Computed values

optB86b-vdW on r2SCAN geometries gives Mn on Os's site in Os (P63/mmc) a Mn magnetic moment of 0 μ_B.
r²SCAN predicts that Si on the Y site paired with an O-site vacancy in C-type O3Y2 (charge +2, C1 symmetry, local vibrational mode: the 2nd highest of 4) (remark: its lab check passed, but had no case like this) has a mode frequency (harmonic) of 782 cm^-1 and a harmonic frequency with the defect's ²⁸Si replaced by ³⁰Si of 771 cm^-1.